ωB97M-V//ωB97X-D3(BJ) run on gaseous SiBr(OMe), name: bromo(methoxo)silicon (remark: not checked against measurements) finished: vertical ionization energy = 9.53 eV, adiabatic ionisation potential (AIP) = 9.01 eV, vertical electron affinity (VEA) = 0.10 eV, adiabatic electron affinity E_ea = 0.49 eV, vertical detachment energy (VDE) of the anion = 0.94 eV
r2SCAN-D4//ωB97X-D3(BJ) run on gaseous CrO2H2, name: dihydridodioxochromium (remark: not checked against measurements; the double hybrid and the other functionals disagree) finished: vertical ionization energy = 12.04 eV, adiabatic ionisation potential (AIP) for forming the rearranged cation = 8.24 eV, vertical electron affinity (VEA) = 2.41 eV, adiabatic electron affinity E_ea = 3.03 eV, vertical detachment energy (VDE) of the anion = 3.37 eV
r2SCAN-D4//ωB97X-D3(BJ) run on gaseous TaCl(OEt), name: chloro(ethoxo)tantalum (remark: not checked against measurements; a ground state's spin is unsure) finished: vertical ionization energy = 7.26 eV, adiabatic ionisation potential (AIP) = 6.96 eV, vertical electron affinity (VEA) = 0.55 eV, adiabatic electron affinity E_ea = 0.61 eV, vertical detachment energy (VDE) of the anion = 0.82 eV
r2SCAN-D4//ωB97X-D3(BJ) run on gaseous YCl2I, name: dichloroiodoyttrium (remark: not checked against measurements) finished: vertical ionization energy = 9.67 eV, adiabatic ionisation potential (AIP) = 9.33 eV, adiabatic electron affinity E_ea = 1.71 eV
r2SCAN-D4//ωB97X-D3(BJ) run on gaseous WBr2, name: tungsten dibromide (remark: not checked against measurements) finished: vertical ionization energy = 7.95 eV, adiabatic ionisation potential (AIP) = 7.76 eV, vertical electron affinity (VEA) = 1.52 eV
PBE0-D3(BJ)//ωB97X-D3(BJ) run on gaseous TeOF4, name: tetrafluorooxotellurium (remark: not checked against measurements) finished: vertical ionization energy = 12.64 eV, adiabatic ionisation potential (AIP) = 11.78 eV, vertical electron affinity (VEA) = 2.31 eV, vertical detachment energy (VDE) of the anion = 5.15 eV
ωB97M-V//ωB97X-D3(BJ) run on gaseous InMe2(SiMe3), name: dimethyl(trimethylsilyl)indium (remark: not checked against measurements) finished: vertical ionization energy = 8.09 eV, adiabatic ionisation potential (AIP) = 7.26 eV, adiabatic electron affinity E_ea = 0.44 eV, vertical detachment energy (VDE) of the anion = 1.10 eV
PBE0-D3(BJ)//ωB97X-D3(BJ) run on gaseous SiF2(SH), name: difluoro(sulfanyl)silicon (remark: not checked against measurements) finished: vertical ionization energy = 9.30 eV, adiabatic ionisation potential (AIP) = 8.01 eV, vertical electron affinity (VEA) = 1.40 eV, adiabatic electron affinity E_ea = 2.21 eV, vertical detachment energy (VDE) of the anion = 2.88 eV
B2GP-PLYP-D3(BJ)//ωB97X-D3(BJ) run on gaseous [AlF3]2, name: aluminium trifluoride dimer finished: vertical ionization energy = 14.92 eV, adiabatic ionisation potential (AIP) = 13.85 eV
r2SCAN-D4//ωB97X-D3(BJ) run on gaseous ZnEt(OtBu), name: (tert-butoxo)(ethyl)zinc (remark: not checked against measurements) finished: vertical ionization energy = 8.66 eV, adiabatic ionisation potential (AIP) = 8.41 eV
PBE0-D3(BJ)//ωB97X-D3(BJ) run on gaseous PbH4, name: lead tetrahydride (remark: not checked against measurements) finished: vertical ionization energy = 10.92 eV, adiabatic IE to a weakly bound cationic complex of fragments = 8.31 eV
r2SCAN-D4//ωB97X-D3(BJ) run on gaseous Si(NMe2)3(OH), name: tris(dimethylamino)(hydroxy)silane (remark: not checked against measurements) finished: vertical ionization energy = 7.19 eV, adiabatic ionisation potential (AIP) = 6.79 eV